Calculated properties

| Formula | System | Method | Remark | Result |
|---|---|---|---|---|
| amorphous In-Zn-O with In:Zn = 2:1 | O atom (bonded to 3 In and 1 Zn at 2.04 to 2.41 Å), quenched structure 7, no defects | LAK on r2SCAN geometries | such values missed their lab check; a learned potential made the glass; the sign means little, as η is near 1 | ¹⁷O quadrupolar coupling constant C_Q -3.12 MHz |
| amorphous oxide with a metal composition of In:Ga:Zn = 1:4:1 | O atom (bonded to 1 In, 1 Ga and 1 Zn; 3.35 Å from the defect) at an O vacancy holding two H (charge 0; as two H on metals; the missing O was bonded to 1 In, 1 Ga and 2 Zn; nearest metals Zn at 1.9 Å, Zn at 2.0 Å, In at 2.2 Å, Ga at 2.3 Å and Ga at 3.6 Å) | HSE06 on r2SCAN geometries | such values missed their lab check; a learned potential made the glass; includes a lasting rearrangement of the glass | ¹⁷O quadrupolar coupling constant C_Q 6.00 MHz |
| amorphous In-Zn oxide (In:Zn = 5:1) | O atom (bonded to 3 In and 1 Zn; 3.57 Å from the defect) at interstitial H (charge +1; as a hydroxyl; nearest metals In at 2.6 Å, In at 2.6 Å, In at 2.6 Å, In at 2.8 Å and In at 3.4 Å) | HSE06 on r2SCAN geometries | such values missed their lab check; a learned potential made the glass; the sign means little, as η is near 1 | ¹⁷O quadrupolar coupling constant C_Q -2.53 MHz |
| amorphous oxide with a metal composition of In:Ga:Zn = 5:1:6 | O atom (bonded to 1 In and 3 Zn; 2.95 Å from the defect) at an O vacancy holding one H (charge -1; as H on metal; the missing O was bonded to 1 In, 1 Ga and 2 Zn; nearest metals Ga at 1.5 Å, Zn at 1.9 Å, In at 2.0 Å, Zn at 2.7 Å and Zn at 2.8 Å) | LAK on r2SCAN geometries | such values missed their lab check; a learned potential made the glass; it may ionize in a larger cell; metals trap two of the electrons, and in HSE06 such forms are almost never as stable as charge +1 | ¹⁷O quadrupolar coupling constant C_Q -0.70 MHz |
| amorphous Ga-Zn-O with Ga:Zn = 1:5 | O atom (bonded to 1 Ga and 3 Zn; 2.78 Å from the defect) (the lower in coupling of 2 such) at an O vacancy holding one H (charge -1; as H on metal; the missing O was bonded to 2 Ga and 1 Zn; nearest metals Ga at 1.6 Å, Zn at 2.0 Å, Ga at 2.9 Å, Zn at 3.0 Å and Zn at 3.3 Å) | LAK on r2SCAN geometries | such values missed their lab check; a learned potential made the glass; metals trap two of the electrons, and in HSE06 such forms are almost never as stable as charge +1 | ¹⁷O quadrupolar coupling constant C_Q -3.34 MHz |
| amorphous In-Ga-O with In:Ga = 1:2 | O atom (bonded to 1 In and 2 Ga; 3.64 Å from the defect) at interstitial H (charge +1; as a hydroxyl; nearest metals Ga at 2.4 Å, In at 2.6 Å, In at 2.7 Å, In at 3.0 Å and Ga at 3.1 Å) | r2SCAN meta-GGA | such values missed their lab check; a learned potential made the glass | ¹⁷O quadrupolar coupling constant C_Q 4.84 MHz; η (EFG) 0.33 |
| amorphous Ga-Zn-O with Ga:Zn = 1:2 | O atom (bonded to 1 Ga and 2 Zn; 2.96 Å from the defect) at an O vacancy (charge 0; the missing O was bonded to 1 Ga and 3 Zn; nearest metals Zn at 1.7 Å, Zn at 1.8 Å, Zn at 1.9 Å, Ga at 3.0 Å and Zn at 3.2 Å) | r2SCAN meta-GGA | such values missed their lab check; a learned potential made the glass; includes a lasting rearrangement of the glass | ¹⁷O quadrupolar coupling constant C_Q 5.03 MHz; η (EFG) 0.35 |
| amorphous oxide with a metal composition of In:Ga:Zn = 1:2:1 | O atom (bonded to 2 Ga and 1 Zn; 3.89 Å from the defect) at an O vacancy holding one H (charge +1; as H on metal; the missing O was bonded to 2 In, 1 Ga and 1 Zn; nearest metals Zn at 2.0 Å, In at 2.2 Å, In at 2.3 Å, Ga at 2.5 Å and In at 3.3 Å) | r2SCAN meta-GGA | such values missed their lab check; a learned potential made the glass | ¹⁷O quadrupolar coupling constant C_Q 4.96 MHz; η (EFG) 0.36 |
| amorphous Ga-Zn-O with Ga:Zn = 2:1 | O atom (bonded to 1 Ga and 2 Zn at 1.86 to 2.00 Å), quenched structure 3, no defects | r2SCAN with semicore states | such values missed their lab check; a learned potential made the glass | ¹⁷O quadrupolar coupling constant C_Q 4.40 MHz |
| amorphous oxide with a metal composition of In:Ga:Zn = 2:1:1 | O atom (bonded to 1 In, 1 Ga and 2 Zn; 3.58 Å from the defect) at interstitial H (charge +1; as a hydroxyl; nearest metals Zn at 2.5 Å, In at 2.5 Å, Ga at 2.7 Å, In at 2.7 Å and In at 2.9 Å) | HSE06 on r2SCAN geometries | such values missed their lab check; a learned potential made the glass; includes a lasting rearrangement of the glass; the sign means little, as η is near 1 | ¹⁷O quadrupolar coupling constant C_Q 3.71 MHz |
| amorphous In-Ga-Zn oxide (In:Ga:Zn = 4:1:1) | O atom (bonded to 4 In at 2.10 to 2.46 Å), defect-free, quenched sample 6 | r2SCAN with semicore states | such values missed their lab check; a learned potential made the glass; the sign means little, as η is near 1 | ¹⁷O quadrupolar coupling constant C_Q 1.30 MHz |
| amorphous In-Ga-Zn oxide (In:Ga:Zn = 1:1:4) | O atom (bonded to 1 Ga and 2 Zn; to 1 Ga and 3 Zn without the defect; 2.90 Å from the defect) at an O vacancy with one H 3.6 Å away (charge -1; as H on metal; the missing O was bonded to 2 In and 2 Zn; the metals nearest to the vacant site are In at 1.8 Å, In at 2.1 Å, Zn at 2.3 Å, Zn at 2.4 Å and In at 3.5 Å) | r2SCAN meta-GGA | such values missed their lab check; a learned potential made the glass; it may ionize in a larger cell; metals trap two of the electrons, and in HSE06 such forms are almost never as stable as charge +1; the sign means little, as η is near 1 | ¹⁷O quadrupolar coupling constant C_Q 4.17 MHz; η (EFG) 0.90 |
| glassy Ga2O3 | O atom (bonded to 3 Ga; 3.56 Å from the defect) at interstitial H (charge +1; as a hydroxyl; nearest metals Ga at 2.3 Å, Ga at 2.6 Å, Ga at 2.7 Å, Ga at 2.7 Å and Ga at 2.9 Å) | LAK on r2SCAN geometries | such values missed their lab check; a learned potential made the glass | ¹⁷O quadrupolar coupling constant C_Q 4.12 MHz |
| amorphous Ga-Zn-O with Ga:Zn = 5:1 | O atom (bonded to 3 Ga at 1.85 to 2.06 Å), quenched structure 5, no defects | r2SCAN with semicore states | such values missed their lab check; a learned potential made the glass | ¹⁷O quadrupolar coupling constant C_Q 4.92 MHz |
| amorphous In-Ga-Zn oxide (In:Ga:Zn = 2:3:1) | O atom (bonded to 1 In, 1 Ga and 2 Zn; 3.94 Å from the defect) at interstitial H (charge -1; as a hydroxyl; nearest metals In at 2.6 Å, In at 2.7 Å, In at 2.7 Å, In at 2.8 Å and In at 2.9 Å) | HSE06 on r2SCAN geometries | such values missed their lab check; a learned potential made the glass; it may ionize in a larger cell; metals trap two of the electrons, and in HSE06 such forms are almost never as stable as charge +1; includes a lasting rearrangement of the glass | ¹⁷O quadrupolar coupling constant C_Q 1.97 MHz |
| amorphous In-Zn-O with In:Zn = 1:5 | O atom (bonded to 3 In and 1 Zn; 2.84 Å from the defect) at an O vacancy (charge 0; the missing O was bonded to 2 In and 2 Zn; nearest metals Zn at 1.7 Å, In at 1.9 Å, In at 2.3 Å, Zn at 2.3 Å and Zn at 2.9 Å) | LAK on r2SCAN geometries | such values missed their lab check; a learned potential made the glass; it may ionize in a larger cell | ¹⁷O quadrupolar coupling constant C_Q 2.56 MHz |
| amorphous In-Ga-O with In:Ga = 3:1 | O atom (bonded to 1 In and 2 Ga at 1.81 to 2.13 Å), quenched structure 8, no defects | LAK on r2SCAN geometries | such values missed their lab check; a learned potential made the glass | ¹⁷O quadrupolar coupling constant C_Q 5.77 MHz |
| amorphous oxide with a metal composition of In:Ga:Zn = 2:1:2 | O atom (bonded to 1 In, 1 Ga and 2 Zn; 3.17 Å from the defect) at an O vacancy with one H 2.3 Å away (charge -1; as H on metal; the missing O was bonded to 2 In and 1 Zn; the metals nearest to the vacant site are In at 1.6 Å, In at 1.8 Å, Zn at 2.3 Å, Zn at 2.8 Å and Zn at 3.3 Å) | LAK on r2SCAN geometries | such values missed their lab check; a learned potential made the glass; metals trap two of the electrons, and in HSE06 such forms are almost never as stable as charge +1 | ¹⁷O quadrupolar coupling constant C_Q 1.50 MHz |
| amorphous oxide with a metal composition of In:Ga:Zn = 3:1:1 | O atom (bonded to 3 In; 3.09 Å from the defect) at an O vacancy (charge +2; the missing O was bonded to 1 In and 2 Ga; nearest metals Ga at 2.1 Å, Ga at 2.2 Å, In at 2.8 Å, In at 3.4 Å and In at 3.5 Å) | LAK on r2SCAN geometries | such values missed their lab check; a learned potential made the glass | ¹⁷O quadrupolar coupling constant C_Q 3.50 MHz |
| amorphous In-Zn-O with In:Zn = 1:2 | O atom (bonded to 1 In and 3 Zn; 2.75 Å from the defect) at an O vacancy (charge +2; the missing O was bonded to 2 In and 2 Zn; nearest metals In at 2.2 Å, Zn at 2.2 Å, In at 2.3 Å, Zn at 2.8 Å and Zn at 3.4 Å) | r2SCAN meta-GGA | such values missed their lab check; a learned potential made the glass; the sign means little, as η is near 1 | ¹⁷O quadrupolar coupling constant C_Q -2.16 MHz; η (EFG) 0.94 |
| amorphous In-Ga-O with In:Ga = 1:1 | O atom (bonded to 1 In and 2 Ga at 1.83 to 2.11 Å), quenched structure 6, no defects | r2SCAN with semicore states | such values missed their lab check; a learned potential made the glass | ¹⁷O quadrupolar coupling constant C_Q 5.38 MHz |
| amorphous oxide with a metal composition of In:Ga:Zn = 1:3:6 | O atom (bonded to 1 In, 1 Ga and 1 Zn; 3.79 Å from the defect) at interstitial H (charge -1; as H on metal; nearest metals Zn at 1.7 Å, Zn at 1.7 Å, Zn at 3.1 Å, Zn at 3.1 Å and Zn at 3.3 Å) | HSE06 on r2SCAN geometries | such values missed their lab check; a learned potential made the glass; usually not the lowest form at this charge | ¹⁷O quadrupolar coupling constant C_Q 5.73 MHz |
| amorphous oxide with a metal composition of In:Ga:Zn = 3:2:1 | O atom (bonded to 2 In and 1 Ga; 2.81 Å from the defect) at interstitial H (charge -1; as a hydroxyl; nearest metals Ga at 2.5 Å, In at 2.7 Å, In at 2.9 Å, In at 2.9 Å and In at 3.0 Å) | r2SCAN meta-GGA | such values missed their lab check; a learned potential made the glass; it may ionize in a larger cell; metals trap two of the electrons, and in HSE06 such forms are almost never as stable as charge +1; includes a lasting rearrangement of the glass | ¹⁷O quadrupolar coupling constant C_Q 5.45 MHz; η (EFG) 0.12 |
| amorphous In-Ga-O with In:Ga = 1:5 | O atom (bonded to 4 Ga; 3.25 Å from the defect) at an O vacancy holding two H (charge +2; as one H on metal and a hydroxyl; the missing O was bonded to 1 In and 2 Ga; nearest metals Ga at 1.8 Å, Ga at 1.9 Å, In at 2.3 Å, Ga at 3.1 Å and Ga at 3.3 Å) | HSE06 on r2SCAN geometries | such values missed their lab check; a learned potential made the glass | ¹⁷O quadrupolar coupling constant C_Q -3.17 MHz |